Simulation summary

HSE06+D3(BJ) run on near-interface sulfur vacancy in the hBN/monolayer MoS2 heterostructure, 1.5 Å into the monolayer MoS2 from interface 2, at a site bonded to 3 Mo (remark: one site in one model; includes a wider rearrangement of the stack; not converged with the cell's size; this method missed its lab check) finished: vertical level above valence band of monolayer MoS2 (charge +1 to 0) = 0.18 eV, relaxation energy after the vertical transition from charge +1 to 0 = 0.11 eV, ΔQ = (Σ m_i ΔR_i²)^½ between charge states +1 and 0 = 2.7 amu^½ Å